DFT results

Calculations on a (11-20)-oriented film of Al2 Mg1 Pt4 Y1 (about 9 Å thick (on the ordered crystal's own axes), with Cd for the outermost Mg) with HSE06 yield a DOS near E_F (about ±0.2 eV) of 0.346 states/eV per atom.
With r2SCAN, we obtain for a (10-10)-oriented surface of Ba1 Cu1 O2 (P3_121) (16.3 Å film) a DOS near E_F (about ±0.2 eV) of 0.467 states/eV per atom.
Calculations on a (001)-oriented surface of Ag1 Au2 (I4/mmm) (6.1 Å film) with HSE06 yield a DOS near E_F (about ±0.2 eV) of 0.241 states/eV per atom.
With PBEsol, we obtain for a (10-10)-oriented surface of Co2 Ga4 Ir1 Ni1 (R-3m) (3.6 Å film) a DOS near E_F (about ±0.2 eV) of 0.855 states/eV per atom, a spin polarisation in the vicinity of the Fermi level of -50.84 % and a maximum spin magnetic moment on a single atom of 1.262 μB.